At the r2SCAN level, KAs₂(110) surface (C2/m) (13.7 Å slab) shows an E_vac − E_CBM of 3.32 eV.